{"compound": "ordered PbSn0.5Si1.5C3", "space_group": "P1", "method": "SevenNet-l3i5 (machine-learned potential)", "heat of formation [eV atom⁻¹]": 0.75}